Calculations on BaLaNb2O3N3 (P1) with hybrid DFT (HSE06) (remark: without LO-TO splitting) yield an ω_max(Γ) of 955 1/cm.
Calculations on NaBiTeSe (R3m, #160) (pair: Se Te) with PET-MAD, in a cluster expansion on structures that the potential relaxed and DFT didn't yield an order–disorder T_c (MLIP cluster expansion) of 230 K, a temperature at which the structure becomes fully disordered in a cluster expansion trained on machine-learning potential energies of 240 K, a fraction of antisite defects at 1000 K (ML potential cluster expansion) of 50 % and an E_ord (MLIP-CE) of 7 meV/atom.
With Boltzmann equation in r2SCAN+rVV10, we obtain for InGaTe₅ (I4̄, #82) (temperature: 300) a r2SCAN BTE lattice thermal conductivity at 300 K, averaged over x, y and z of 2.39 W/(m K), a smallest principal value of the lattice thermal conductivity tensor at 300 K from the Boltzmann transport equation with r²SCAN of 2.10 W/(m K), a ratio of κ_L in the most conductive direction to that in the least conductive at 300 K (Boltzmann transport, r²SCAN) of 1.41, a mean relative phonon linewidth at 300 K (BTE, r2SCAN) of 1.41 % and a coherence fraction κ_C/(κ_P + κ_C) at 300 K from r2SCAN BTE calculations of 1.77 %.
With Boltzmann equation in PET-MAD, on a structure that the potential relaxed and DFT didn't, we obtain for TaVCo2Ge2 (R3m) (temperature: 300) an orientationally averaged κ_ph at T = 300 K from the BTE with MLIP force constants of 13.68 W/(m K), a largest eigenvalue of the κ_l tensor at 300 K (MLIP + BTE) of 15.51 W/(m K), a MLIP-BTE phonon thermal conductivity at 300 K, minimised over all directions of 10.02 W/(m K), a κ_L anisotropy (max/min) at 300 K from the phonon BTE with an ML potential of 1.55, an average isotopically pure lattice thermal conductivity at 300 K (BTE, machine-learning potential) of 13.94 W/(m K) and an average phonon linewidth-to-frequency ratio at 300 K from the Boltzmann transport equation with a machine-learned interatomic potential of 0.46 %.
With DFT (r2SCAN), we obtain for Sr₃AgHClF₃ (Imm2, #44) a crystal density of 4.23 g/cm3, an E_compound − E_competing phases of 123 meV/atom and a cohesive energy E_c of 4.27 eV/atom.
With r2SCAN+U, we obtain for CaTi₂O₄ (Cmcm, #63) a calculated E_g (direct) of 1.26 eV.
Calculations on Sc₂HfTi₆ (P6/mmm, #191) with DFT (r2SCAN) yield a heat of formation of 0.03 eV/atom.
Calculations on AlSbO₄ (P2/c, #13) with r2SCAN, at 300 K with vibrations yield a vibrationally corrected r²SCAN volume at 300 K of 10.09 A^3/atom.
With hybrid DFT (HSE06), we obtain for ordered GeTe₀.₅Se₀.₅ (R3m, #160) a calculated bandgap energy of 0.76 eV.
Calculations on KGeO(PO4) (Pna21) with at 0 K, r2SCAN yield a largest component of the clamped Pockels tensor of 0.30 pm/V, a maximum clamped n³r/ε (ε along the applied field) of 0.16 pm/V and a n³r^S in the optimum orientation of 1.4 pm/V.
With DFT (r2SCAN), we obtain for Li₂B (Immm, #71) a heat of formation of -0.08 eV/atom.
Calculations on Nb2MoO8 (P21) with r2SCAN+rVV10 yield a magnetization M of 0.00 μB per atom.
With hybrid DFT (HSE06), we obtain for layered perovskite La₂Ag₂Ti₃O₁₀ a calculated E_g (direct) of 3.73 eV and a calculated band-gap energy (incl. SOC) of 3.32 eV.
With DFT (r2SCAN), we obtain for ScZrPd6 (P4/mmm) a heat of formation of -0.88 eV/atom.
With r2SCAN+rVV10, we obtain for Rb2AuAs (Cmcm) a calculated bandgap energy of 1.23 eV.
With DFT (r2SCAN), we obtain for NbSiO4 (I41/amd) a site magnetic moment (max.) of 0.54 μB, a saturation magnetisation μ_0M_s of 0.00 T and a magnetic energy difference ΔE = E_other − E_FM (lowest-energy other order) of -13 meV per magnetic atom.
With r2SCAN+rVV10, we obtain for ordered K₂AgIn₀.₅Al₀.₅As₂ (C2/m, #12) a volume of 25.7 A^3/atom.
Calculations on LiSbSe2 (Fd-3m) with DFT (r2SCAN) yield a magnetization M of 0.00 μB per atom.
Calculations on ScIr2Ga (Fm-3m) with r2SCAN+rVV10 yield a shear modulus of elasticity of 108 GPa and a Young's modulus E of 279 GPa.
Calculations on ScAsS (Pnma, #62) with DFT (r2SCAN) yield a heat of formation of -1.46 eV/atom.
Calculations on Rb₆PtGe₂O₂S₆ (P2₁/c, #14) with rev-vdW-DF2 yield a crystal density of 3.94 g/cm3 and an E_compound − E_competing phases of 30 meV/atom.
With DFT (r2SCAN), we obtain for ScZrB₂N (R3m, #160) a shear modulus of elasticity of 195 GPa and a Young's modulus E of 453 GPa.
Calculations on CuSbTeS (Pnma) with hybrid DFT (HSE06) yield a volume of 25.0 A^3/atom.
Calculations on Ba3SnS (Pnma) with DFT (r2SCAN) yield a volume of 42.1 A^3/atom.